When LuScTe$_{2}$BrCl in Pmm2 is calculated with SevenNet-l3i5+D3(BJ) (machine-learned potential), the atomic volume is 30 A^3/atom. We ran DFT-r2SCAN on MgCd2S2Se in I-4m2 and found that its atomic volume is 26 A^3/atom. When Ge2Si5C in Cmm2 is calculated with GFN1-xTB (tight binding), the atomic volume is 20 A^3/atom. When K$_{2}$CrH$_{5}$ in P4/mmm is calculated with DFT-PBEsol, the atomic volume is 16 A^3/atom. We ran MS-PBEl on VCoSb in F-43m (at 2.5 GPa) and found that its atomic volume is 16 A^3/atom. When ordered IrSbTe$_{0.25}$Se$_{0.75}$ in R3 is calculated with DFT-HSE06, the atomic volume is 20 A^3/atom. We ran CHGNet 0.3.0 (machine-learned potential) on NiCu$_{2}$ in I4/mmm and found that its atomic volume is 11 A^3/atom. We ran DFT-HSE06 on ZrTiAg in P4/nmm and found that its atomic volume is 19 A^3/atom.